Computed values

Na₂SiTeO₆ (R3, rhombohedral) was studied in the RPA on formation and cohesion (on r2SCAN's orbitals), where its cohesive energy E_coh from ACFDT-RPA equals 4.38 eV/atom and its formation energy E_f at the RPA level equals -2.04 eV/atom.